LaLuPBi (space group R3m)
functional: DFT (r2SCAN)
atomic volume: 28 A^3/atom

orthorhombic PbCaBa (space group #62), -1.5% (100) biaxial strain, out-of-plane dimension fixed
functional: DFT (r2SCAN)
⟨d_NN⟩: 3.358 Å
minimum first-shell coordination distance d_min of Ca: 3.238 Å
largest Ca–ligand distance in the first coordination shell: 3.301 Å

tetragonal In2AuCu2Co (space group #115)
functional: MACE-MPA-0 (machine-learned potential)
isotropic shear modulus μ (Hill approximation): 20.60 GPa
Hill-averaged Young's modulus: 57.41 GPa
elastic stiffness c11: 105.4 GPa
elastic stiffness c12: 79.26 GPa
elastic stiffness c13: 71.41 GPa
elastic stiffness c33: 162.4 GPa

tetragonal Zn4MgSTe4 (space group #119), +4.5% uniaxial strain parallel to [110]
functional: hybrid DFT (HSE06)
calculated energy band gap: 2.1 eV

tetragonal Fe2CaSrO4 (space group #139)
functional: DFT (PBEsol)
formation energy: -2.0 eV atom⁻¹

monoclinic HfSrBaS4 (space group #11)
functional: DFT (r2SCAN)
calculated energy band gap: 2.9 eV

Ge3Si2C (space group P3m1), +2% biaxial strain in the (10-10) plane
functional: PET-OMAD-S (machine-learned potential)
atomic volume: 18 A^3/atom

In4ZrTe4 (space group P-1), -1% uniaxial strain along [001]
functional: DFT (PBEsol)
a-axis lattice constant: 4.210 Å
b-axis length: 7.294 Å
cell length c: 9.493 Å
mass density: 6.558 g/cm3
⟨d_NN⟩: 2.984 Å
minimum first-shell coordination distance d_min of In: 3.080 Å

orthorhombic Pd5Ag3 (space group #44)
functional: DFT (LDA)
N(E) within ~0.2 eV of E_F: 0.887 states/eV per atom

Na2O8IBr (space group I-4m2)
functional: MACE-MPA-0+D3(BJ) (machine-learned potential)
remark: doubtful: it relaxed to a cell whose proportions differ from the given one's by over 8%
atomic volume: 16 A^3/atom

KSnBi (space group P63mc)
functional: DFT (LDA)
elastic stiffness c44: 14.89 GPa
Poisson's ratio (Voigt–Reuss–Hill average): 0.253
speed of sound (longitudinal, polycrystalline): 2.729 km s⁻¹
transverse wave speed c_T in a polycrystalline solid: 1.570 km s⁻¹
θ_D from the mean sound velocity: 157.5 K

tetragonal Pb5Sr3O8 (space group #107)
functional: DFT (PBEsol)
CBM effective mass: 1.21 m₀

Mg2RuCu (space group P4/mmm), +3% biaxial strain in the (110) plane, other dimensions held
functional: r2SCAN-L
N(E) within ~0.2 eV of E_F: 0.489 states/eV per atom
average Fermi velocity: 4.191 10⁵ m/s
strain energy per atom: 18.47 meV per atom
half-trace of the in-plane stress tensor (compression negative): 6.408 GPa

MoP2 (space group Cmc21), -0.8% biaxial strain in the (001) plane
functional: SG4
N(E) within ~0.2 eV of E_F: 0.160 states/eV per atom
strain energy per atom: 2.351 meV per atom
half-trace of the in-plane stress tensor (compression negative): -3.229 GPa

trigonal Re7V2 (space group #164), -2.4% equibiaxial strain in (0001)
functional: DFT (r2SCAN)
atomic volume: 14 A^3/atom

tetragonal Cr3Pb2As2O2 (space group #119), -2% equibiaxial strain in (001)
functional: DFT (LDA)
net spin moment: 0.4 Bohr magnetons per atom

CoIn6 (space group P4/mmm), +1% uniaxial strain along [100]
functional: DFT (r2SCAN)
atomic volume: 23 A^3/atom

tetragonal GaRe2Ta (space group #123), cell parameters taken from TaMn2Ga
functional: DFT (PBEsol)
N(E) within ~0.2 eV of E_F: 0.675 states/eV per atom
average Fermi velocity: 5.309 10⁵ m/s

cubic Bi2Na (space group #227)
functional: DFT (PBEsol)
atomic volume: 33 A^3/atom

cubic BiAlBa2O6 (space group #225)
functional: hybrid DFT (HSE06)
calculated E_g (direct): 1.384 eV

tetragonal CuIrTi2Hf2 (space group #123)
functional: r2SCAN-L
calculated energy band gap: 0.0 eV

cubic Bi2Ba (space group #227)
functional: MACE-MPA-0 (machine-learned potential)
atomic volume: 37 A^3/atom

Li2InAlSSe3 (space group P1)
functional: PET-OMAD-S (machine-learned potential)
remark: without LO-TO splitting
highest Γ-point phonon frequency: 407 cm^-1

monoclinic MgLuF5 (space group #15)
functional: PET-OMat-S (machine-learned potential)
remark: without LO-TO splitting
highest Γ-point phonon frequency: 563 cm^-1